## LaScPt2 in Amm2
DFT (PBEsol) results
B_0: 108 GPa

## Co3CuAl4 in P4/mmm
optPBE-vdW results
cell volume per atom: 12.1 Å³/atom